DFT results

r2SCAN predicts that RuAl (CsCl prototype), Σ5 (310)[001] symmetric tilt GB, Mo on Ru site (Ru-site substitution, d = 0.6 Å from the GB plane, GB area per solute 0.84 nm²) (remark: not checked against measurements) has a ΔE_seg from a substitutional site in bulk RuAl (negative = attractive) of -0.59 eV.